Simulation summary

GAM run on In3GaAl4As8 (Pm), neutral In-on-Al antisite (site 2 of 4), 32-atom cell finished: computed largest Eg near the Fermi energy = 0.830 eV, computed energy separation between the highest filled and lowest empty states = 0.830 eV
r2SCAN+rVV10 run on Mn1 O6 Sr2 Zr1 (Fm-3m), N_O center, 1/24 substitution (remark: not the ground state) finished: computed largest Eg near the Fermi energy = 1.241 eV, computed energy separation between the highest filled and lowest empty states = 0.000 eV
AK13 run on Cd4 S1 Te5 Zn2 (P1), Al_Zn center (site 1 of 2), 1/6 substitution finished: computed largest Eg near the Fermi energy = 1.732 eV, computed energy separation between the highest filled and lowest empty states = 0.000 eV
r2SCAN+rVV10 run on Bi2 Ge1 Te4 (R-3m), Na_Ge center, 1/4 substitution finished: computed largest Eg near the Fermi energy = 0.908 eV, computed energy separation between the highest filled and lowest empty states = 0.000 eV; vs experiment: undoped Bi2 Ge1 Te4 (trigonal, R-3m): band gap = 0.19 eV
HSE06 run on Cd2HgZnS4 (Pm), P substituting for S (next to 3 Cd and 1 Zn), 12.5% P finished: computed largest Eg near the Fermi energy = 1.344 eV, computed energy separation between the highest filled and lowest empty states = 0.000 eV
PBEsol+D3 run on MgAg2SiSe4 (I-42m), B substituting for Si, 1 in 4 finished: computed largest Eg near the Fermi energy = 0.843 eV, computed energy separation between the highest filled and lowest empty states = 0.000 eV
HSE06 run on O2 Sr1 (Cmcm), Rb_Sr center, 1/12 substitution finished: computed largest Eg near the Fermi energy = 2.893 eV, computed energy separation between the highest filled and lowest empty states = 1.522 eV, total magnetization of the cell = 1 Bohr magnetons, largest on-site spin moment = 0.343 Bohr magnetons
HSE06 run on γ-WO3, Bi_W center (site 2 of 2), 1/8 substitution finished: computed largest Eg near the Fermi energy = 2.575 eV, computed energy separation between the highest filled and lowest empty states = 0.000 eV; vs experiment: WO3 (P21/c): band gap = 2.6 eV (n-type)
HSE06 run on Cd1 Na1 O4 V1 (Cmcm), P_O center (2-fold site), 1/16 substitution finished: computed largest Eg near the Fermi energy = 1.499 eV, computed energy separation between the highest filled and lowest empty states = 1.499 eV, total magnetization of the cell = 1 Bohr magnetons
HSE06 run on Al1 As3 In2 (C2) finished: computed largest Eg near the Fermi energy = 1.143 eV, computed energy separation between the highest filled and lowest empty states = 1.143 eV
DD-RSH-CAM run on CdZn5S3Se3 (R3) finished: computed largest Eg near the Fermi energy = 2.843 eV, computed energy separation between the highest filled and lowest empty states = 2.843 eV
HSE06 run on orthorhombic Cd2SnO4, Cl_O center (5-fold site), 1/16 substitution finished: computed largest Eg near the Fermi energy = 1.460 eV, computed energy separation between the highest filled and lowest empty states = 0.000 eV